Computed values

Within r2SCAN+rVV10, rock-salt magnesium selenide is found to have a volume of 20.3 Å³/atom.